Calculated properties

With PBEsol, we obtain for a (100)-oriented surface of titanium silicide Ti8Si [I4/mmm] (17.2 Å film) a density of states within about 0.2 eV of the Fermi level of 1.267 states/eV per atom. With LDA, we obtain for substitutional tin on the arsenic site (Sn_As) in arsenic pentasulfide [C2/c] (1 in 8) a net spin moment of the cell of 0.998 μB and a largest spin moment on one atom of 0.206 μB. Calculations on the barium aluminum gallium oxide Ba2Al3GaO8 [P3] with WC (remark: doubtful) yield a hole mass (harmonic mean over directions) of 2.296 m_e. Calculations on the cesium actinium fluoride CsAc2F7 [Cmmm] with HSE06 yield a lattice constant a of 7.812 Å, a lattice constant b of 12.54 Å, a lattice constant c of 4.822 Å, a density of 5.062 g/cm³, a mean distance to the nearest neighbour of 2.546 Å and a shortest distance between two atoms of 2.423 Å.